A Zn atom (neighbours O at 1.91, 1.94, 2.02 and 2.12 Å; nearest metal Ga at 2.81 Å; 6.9 Å from the defect) at an O vacancy holding one H (charge 0; as H on metal; the missing O was bonded to 1 Ga and 2 Zn; nearest metals Ga at 1.7 Å, Zn at 2.8 Å, Zn at 2.8 Å, In at 3.0 Å and In at 3.6 Å) in a-InGaZnO4 (low density, 4.75 g/cc) was studied in DFT (r2SCAN) (remark: a learned potential made the glass; this form is never the stable one in HSE06), where its l = 0 component of the spin population in the atom's PAW augmentation sphere equals 0.004 electrons, its on-site p spin magnetisation within the PAW radius equals 0.004 electrons and its d contribution to the atomic spin moment inside the PAW sphere equals 0.004 electrons.